DFT results

When Zn3PI3 (#6) (-1.2% uniaxial strain parallel to [100]) is calculated with PBEsol, the ε(0) is 9.3.